formula & space group & theory & remark & mixing energy relative to CoPdMnNi and FePdMnNi in the R-3m structure [meV atom⁻¹] \\
\hline
FeCoPd2Mn2Ni2 & P2/m & HSE06 & doubtful: it includes the strain energy of another functional's geometry & -84.08 \\